First-principles data

According to transition-state theory on rev-vdW-DF2//r2SCAN+rVV10, H2 adsorbed on HfO2 (amorphous, 6.7 OH/nm²) with the adsorbate from O-H* + Ru(PhEt)(Et-chd) → O-Ru(PhEt)(Et-chd·H)* (A = 1.19 nm², P = 10 Pa) (remark: not checked against measurements; one patch of a glass that a learned potential made; the precursor's own reaction is doubtful) has a log10 of the equilibrium fractional coverage by the intact molecule at 250 °C, ignoring reactions of -7.6.
According to transition-state theory on optB88-vdW//r2SCAN+rVV10, H2 adsorbed on a full inhibitor layer of isopropanol (bound by iPrOH → C3H7O* + ½ H2; 3.4 per nm²) on Cu(111) (clean surface) (A = 1.48 nm², P = 10 Pa) (remark: r2SCAN+rVV10 missed its lab check on layers' densities and losses) has a log10 of the equilibrium fractional coverage by the intact molecule at 250 °C, ignoring reactions of -8.2.
According to transition-state theory on rev-vdW-DF2//r2SCAN+rVV10, bis(ethylcyclopentadienyl)ruthenium adsorbed on a full inhibitor layer of ethanethiol (bound by EtSH → C2H5S* + ½ H2; 5.0 per nm²), less one molecule per cell, on bare TiN(100) (1.78 nm² cell, gas at 10 Pa) (remark: not checked against measurements; with estimated vibrations) has a log10 of the equilibrium fractional coverage by the intact molecule at 250 °C, ignoring reactions of -7.0.
At the transition-state theory on optB88-vdW//r2SCAN+rVV10 level, tricarbonyl(trimethylenemethane)ruthenium adsorbed on a full inhibitor layer of (dimethylamino)dimethyl(octyl)silane (bound by SiMe2(nOct)(NMe2) → SiC12H28N* + ½ H2; 1.9 per nm²) on Ru(0001) (clean surface) (A = 1.57 nm², P = 10 Pa) (remark: not checked against measurements; it binds more strongly between the inhibitors; with estimated vibrations) shows a log10 of the equilibrium fractional coverage by the intact molecule at 250 °C, ignoring reactions of -3.2.
At the transition-state theory on r2SCAN+rVV10 level, Mo(CO)6 adsorbed on a full inhibitor layer of trimethoxy(phenyl)silane (bound by SiPh(OMe)3 → SiC9H13O3* + ½ H2; 1.3 per nm²), less one molecule per cell, on W(110) (clean surface) (A = 1.48 nm², P = 10 Pa) (remark: not checked against measurements; the adsorbed molecule has taken so much charge that it has all but reacted; with estimated vibrations) shows a log10 of the equilibrium fractional coverage by the intact molecule at 250 °C, ignoring reactions of 0.0.
According to transition-state theory on optB88-vdW//r2SCAN+rVV10, H2O adsorbed on a full inhibitor layer of acetylacetone (enol) (bound by Hacac → C5H7O2* + ½ H2; 2.4 per nm²) on Pt(111) (clean surface) (A = 1.67 nm², P = 10 Pa) (remark: r2SCAN+rVV10 missed its lab check on layers' densities and losses) has a log10 of the equilibrium fractional coverage by the intact molecule at 250 °C, ignoring reactions of -7.9.
At the transition-state theory on r2SCAN+rVV10 level, (cyclopentadienyl)tris(dimethylamido)hafnium adsorbed on a full inhibitor layer of (dimethylamino)dimethyl(octyl)silane (bound by SiMe2(nOct)(NMe2) + H* → SiC10H23* + C2H7N; 2.8 per nm²) on amorphous SiO2 surface bearing 4.1 OH groups per nm² (A = 1.45 nm², P = 10 Pa) (remark: not checked against measurements; one patch of a glass that a learned potential made; the slab has a lower form; with estimated vibrations) shows a log10 of the equilibrium fractional coverage by the intact molecule at 250 °C, ignoring reactions of -5.8.
According to transition-state theory on r2SCAN+rVV10, bis(ethylcyclopentadienyl)ruthenium adsorbed on a full inhibitor layer of butanethiol (bound by BuSH + OH* → C4H9S* + H2O; 3.8 per nm²) on OH-terminated disordered RuO2 layer on Ru(0001) at 3.8 OH/nm², modelling native ruthenium oxide (A = 1.57 nm², P = 10 Pa) (remark: not checked against measurements; one patch of a glass that a learned potential made; with estimated vibrations) has a log10 of the equilibrium fractional coverage by the intact molecule at 250 °C, ignoring reactions of -8.2.